Computed values

| crystal | space group | functional | remark | result |
|---|---|---|---|---|
| LaPtIn3 | Fmm2 | HSEsol | - | average DOS within approximately ±0.4 eV of the Fermi level 0.401 states/eV per atom |
| Fe1 Ir2 Rh2 | Cm | DFT (r2SCAN) | not the ground state | average DOS within approximately ±0.4 eV of the Fermi level 0.904 states/eV per atom; spin polarization around the Fermi energy 3.15 %; largest normal-mode wavenumber at the simulation cell's Brillouin-zone center 218.7 cm^-1; max. atomic spin moment ms 3.310 μ_B; mixing enthalpy with respect to I4/m FeIr4 and I4/m FeRh4 -11.40 meV per atom |
| Hf1 La1 O6 Sr2 | C2/m | DFT-LDA | - | average DOS within approximately ±0.4 eV of the Fermi level 0.952 states/eV per atom |
| C2 P1 Ti3 | P6_3/mmc | N12 | - | average DOS within approximately ±0.4 eV of the Fermi level 0.388 states/eV per atom |